DFT results

rev-vdW-DF2 gives the band of the twist of CH2 bonded to C and N (one mode per cell) at the reacting site after the step Si-H* + Hf(NEtMe)4 → Si-NEtMe* + HfH(NEtMe)3 on Si(100)-(2×1):H with one H bonded to each Si of every dimer (1.2 nm² cell) (remark: not checked against measurements; the product may have lower forms) an IR intensity per cell with the field normal to the surface of 1.0 km/mol. rev-vdW-DF2 predicts that the band of the symmetric N-H stretch of hydrogen-bonded NH2 bonded to Si (mixed with the antisymmetric N-H stretch of weakly hydrogen-bonded NH2 bonded to Si; one mode per cell) on amorphous Si3N4 slab bearing 4.3 NH2 and 4.3 NH per square nanometer of surface (1.2 nm² cell) (remark: not checked against measurements; one small patch, and a learned potential made the glass) has an IR intensity per cell with the field normal to the surface of 0.0 km/mol. GGA-PBEsol predicts that the band of the antisymmetric Si-Cl stretch of Cl bonded to Si (2 modes per cell) at the reacting site after the step O-H* + Si(nPr)Cl3 → O-SiCl3* + C3H8 on hydroxylated (101) face of α-cristobalite SiO2 with 4.9 OH nm⁻² present as single silanols (1.6 nm² cell) (remark: not checked against measurements; the product may have lower forms; rough, from few k-points) has a sum of the two in-plane components of the infrared intensity per cell of 370 km/mol. r²SCAN+rVV10 predicts that the band of the Ge-H stretch of GeH bonded to two Ge and Si (mixed with the Ge-H stretch of GeH bonded to Ge and two Si; one mode per cell) on Si0.5Ge0.5(100), with OH on each dimer's Si and H on its Ge, on alternate sides of the row (1.2 nm² cell) (remark: not checked against measurements; this method's intensities are noisy on Si and Ge, and weak ones by twofold or more; one random arrangement of the alloy) has an IR intensity per cell with the field normal to the surface of 100 km/mol. GGA-PBEsol predicts that the band of the Mo-O stretch of O bonded to Al and Mo (one mode per cell) at the reacting site before the step O-H* + O-MoF5* → (O)2MoF4* + HF (earlier: MoF6 binds at O-H and loses F as HF) on hydroxylated α-Al2O3(0001) (15.3 bridging OH/nm²) (1.4 nm² cell) (remark: not checked against measurements; rough, from few k-points) has a sum of the two in-plane components of the infrared intensity per cell of 20 km/mol. r²SCAN+rVV10 gives the band of the Hf-Cl stretch of Cl bonded to Hf (one mode per cell) at the reacting site after the step O-H* + O-HfCl3* → (O)2HfCl2* + HCl (earlier: HfCl4 binds at O-H and loses Cl as HCl) on hydroxylated monoclinic HfO2(-111) with terminal and bridging OH densities of 2.3 and 2.3 nm⁻² respectively (1.3 nm² cell) (remark: not checked against measurements; the product may have lower forms) an IR intensity per cell with the field normal to the surface of 12 km/mol.